r²SCAN+rVV10 run on monoclinic TbEr₃Br₆ (P2/m, monoclinic) finished: bulk modulus = 14 GPa